According to PET-MAD-S 1.6 (machine-learned potential), Bi₂AuGa [No. 160] has a wavenumber of the lowest-lying optical phonon at the Brillouin zone centre (negative if imaginary) of 28.45 cm^-1.

At the HSE06 level, Ti₂BaN₃ [No. 71] shows a volume of 13 Å³ per atom.

At the LDA level, AuMoNb₂ [No. 225] (remark: without LO-TO splitting) shows a highest optical phonon frequency at Γ of 203 cm^-1.

According to LDA, HfCa₂Ba₄O₈ [No. 139] has an E_f of -3.2 eV per atom.